PBEsol run on La₂CN₂O₂ (#164) finished: volume = 16.2 Å³ per atom